DFT results

When Zr3V2CN4 (R-3m, no. 166) is calculated with PET-OMat-S (machine-learned potential), the elastic constant C44 is 144.4 GPa, the Poisson's ratio (Hill average) is 0.264, the longitudinal speed of sound in a polycrystal is 7.822 km/s, the transverse speed of sound in a polycrystal is 4.429 km/s and the elastic Debye temperature is 661.3 K.
When YScAl2P4 (R-3m, no. 166) is calculated with PET-OMAD-S (machine-learned potential), the elastic constant C44 is 55.53 GPa.
We ran PET-OMAD-S (machine-learned potential) on AgSbTeSe (R3m) and found that its elastic constant C44 is 26.40 GPa, its Poisson's ratio (Hill average) is 0.349, its longitudinal speed of sound in a polycrystal is 3.483 km/s, its transverse speed of sound in a polycrystal is 1.677 km/s and its elastic Debye temperature is 192.5 K.
We ran PET-MAD-S 1.6 (machine-learned potential) on matlockite-type CaFI and found that its elastic constant C44 is 13.53 GPa, its Poisson's ratio (Hill average) is 0.260, its longitudinal speed of sound in a polycrystal is 3.772 km/s, its transverse speed of sound in a polycrystal is 2.147 km/s and its elastic Debye temperature is 245.8 K.